Calculated properties

- RbCu3S2 (C2/m, monoclinic): PBEsol (remark: doubtful) hole conductivity effective mass (directional harmonic mean) 0.662 m₀